First-principles data

Q: What does transition-state theory on rev-vdW-DF2//r²SCAN+rVV10 give for HfCl4 adsorbed on a full inhibitor layer of acetic acid (bound by AcOH + OH* → C2H3O2* + H2O; 0.7 per nm²) on methylated amorphous SiO2 (a model of SiOCH), with 2.8 Si-CH3 and 1.4 OH per nm² (1.45 nm² cell, gas at 10 Pa) (remark: not checked against measurements; one patch of a glass that a learned potential made; the slab may have a lower form; with estimated vibrations)?
A: The log10 θeq of the intact molecule at 250 °C, neglecting reactions is -4.6.

Q: What does transition-state theory on PBEsol with r²SCAN+rVV10's prefactor give for a lone molybdenum adatom at a close-packed step on Mo(110) whose edge has aluminum in every second site (remark: the same calculation in r2SCAN+rVV10 missed its lab check on barriers; the adatom is metastable, as it's lower once it enters or rearranges the surface; the added element's arrangement is assumed; the prefactor is assumed, and may be tenfold off)?
A: The push-out rate per path for descending the step at 25 °C is 82 s⁻¹, the push-out rate per path for descending the step at 100 °C is 10000 s⁻¹, the push-out rate per path for descending the step at 250 °C is 2.4e+06 s⁻¹ and the push-out rate per path for descending the step at 400 °C is 5e+07 s⁻¹.

Q: What does PBE0-D3(BJ) give for gaseous Ru(C2Me2)(CO)4 (C2Me2: 2-butyne)?
A: The shortest center-to-ligand Ru-C distance is 1.928 angstrom, the maximum centre–ligand Ru–C bond distance is 2.195 angstrom, the intrinsic atomic orbital partial charge on the central ruthenium is 0.57 e and the atoms-in-molecules (AIM) charge of the central Ru atom is 0.76 e.

Task: estimate the optB88-vdW//rev-vdW-DF2 result for the reaction Ru(C2H5)Cp(CO)2* → Ru(CH3CH)Cp(CO)2* + H* on Ru(10-11) (remark: this method puts whole depositions too far uphill).
Answer: ΔE_rxn (species adsorbed separately) -1.26 eV